Computed values

Ba2 K1 Nb2 O9 Ru1 (No. 164) by r²SCAN → density 6.28 g/cm³, energy above competing phases 2 meV/atom, cohesive energy 6.04 eV/atom, states at Fermi level 0.18 per eV per atom